{"formula": "Ge1 Si5", "sg": "I-4m2", "case": "at 1 GPa", "xc": "GW (G0W0 from PBE)", "calculated band gap Eg [eV]": 1.0}
{"formula": "In1 Te1", "case": "2D form", "xc": "DFT-PBE", "in-plane ⟨Y2D⟩ [N/m]": 38.35}
{"formula": "Ge1 Hg1 S2", "case": "2D form, keeping the HgGeSe₂ lattice", "xc": "hybrid DFT (HSE06)", "calculated Eg (direct) [eV]": 1.103}
{"formula": "MgBr2", "case": "sheet", "xc": "TPSS", "directional harmonic mean hole mass ⟨1/mh*⟩⁻¹ [mₑ]": 1.534}
{"formula": "cubic PbZrO₃", "sg": "Pm-3m", "xc": "DFT-PBEsol", "VRH shear modulus G [GPa]": 83.33, "Young's modulus (Voigt–Reuss–Hill average) [GPa]": 215.4, "single-crystal elastic constant C11 [GPa]": 334.4, "single-crystal elastic constant C12 [GPa]": 92.04, "single-crystal elastic constant C44 [GPa]": 64.59, "measured": "C11 = 212.3 GPa (cubic perovskite, single crystal, paraelectric phase, about 151 K above the antiferroelectric transition, Brillouin light scattering), C44 = 71.3 GPa (cubic perovskite, single crystal, paraelectric phase, about 151 K above the antiferroelectric transition, Brillouin light scattering)"}
{"formula": "In1 N4 Sc2 Y1", "sg": "R3m", "xc": "DFT (LDA)", "directional harmonic mean hole mass ⟨1/mh*⟩⁻¹ [mₑ]": 0.401}
{"formula": "Hg3 S1 Te2", "sg": "P3m1", "xc": "PET-OMAD-S (machine-learned potential)", "VRH shear modulus G [GPa]": 12.74, "Young's modulus (Voigt–Reuss–Hill average) [GPa]": 34.84, "single-crystal elastic constant C11 [GPa]": 65.51, "single-crystal elastic constant C12 [GPa]": 33.18, "single-crystal elastic constant C13 [GPa]": 30.59, "single-crystal elastic constant C33 [GPa]": 74.69}
{"formula": "As2 Cl12 Cs4 Mg1", "sg": "R-3m", "case": "(10-10) biaxial strain, ε = +0.5%", "xc": "HSE06@PBE", "calculated Eg (direct) [eV]": 4.169}
{"formula": "HfTiS4", "sg": "P-3m1", "case": "+2% biaxial strain in the (0001) plane", "xc": "hybrid DFT (HSE06)", "calculated band gap Eg [eV]": 0.9}
{"formula": "ordered Hf₀.₅Ti₀.₅VO₄", "sg": "Pm", "case": "(001) biaxial strain, ε = -3%", "xc": "DFT-PBEsol", "DOS within ~0.4 eV of EF [states/eV per atom]": 0.221, "spin polarisation of the electronic states near the Fermi level [%]": 80.90, "largest local spin magnetic moment μ_spin [μ_B]": 1.033}
{"formula": "Ge1 In2 S2 Te2", "sg": "R3m", "xc": "DFT (LDA)", "DOS within ~0.2 eV of EF [states/eV per atom]": 0.496}
{"formula": "Ba1 Cr4 La3 O12", "sg": "Pm", "xc": "DFT (r2SCAN)", "largest local spin magnetic moment μ_spin [μ_B]": 2.720}